| Formula | Symmetry | Functional | Remark | Mixing enthalpy with respect to P6/mmm LaNi<sub>5</sub> and P6/mmm LaCo<sub>5</sub> [meV per atom] |
|---|---|---|---|---|
| LaCoNi<sub>4</sub> | Cmmm | MACE-MPA-0 (machine-learned potential) | doubtful: the cell and its end members may not have kept one structure | 9.859 |